Task: estimate the LAK on r2SCAN geometries result for an In atom (bonded to 6 O; 3.11 Å from the defect) at interstitial H (charge -1; as H on metal; nearest metals Zn at 1.6 Å, Zn at 1.7 Å, Ga at 3.0 Å, In at 3.1 Å and Zn at 3.1 Å) in underdense amorphous InGaZnO4 of density 5.24 g/cm³ (remark: such values missed their lab check, which had only other elements; a learned potential made the glass; usually not the lowest form at this charge; includes a lasting rearrangement of the glass; the sign means little, as η is near 1).
Answer: quadrupole coupling C_Q of ¹¹⁵In 209 MHz